crystal, case, functional, remark, result
Ru(EtCp)2 adsorbed on Ru(10-15) precovered with 5.9 O per nm², cell cross-section 1.69 nm^2, optB88-vdW//rev-vdW-DF2, "the same calculation in rev-vdW-DF2 missed its lab check on clean surfaces; the layer rearranges into a higher form than its reference, and a lower one may exist; an adsorbate's ring lies on the surface, and has nearly left its metal; an adsorbed state may be short-lived; the search may have missed a lower arrangement of the layer", E_ad (negative = bound) -2.27 eV; ΔE_ads relative to the clean surface (positive = weaker adsorption) 0.59 eV
Ir(acac)(CO)2 adsorbed on Ir(111) precovered with 5.6 NH per nm², "1.61 nm² cell, acac: acetylacetonate", r²SCAN+rVV10//rev-vdW-DF2, the same calculation in rev-vdW-DF2 missed its lab check on clean surfaces; the layer has a lower arrangement that the search missed; the search may have missed a lower arrangement of the layer, E_ad (negative = bound) -2.96 eV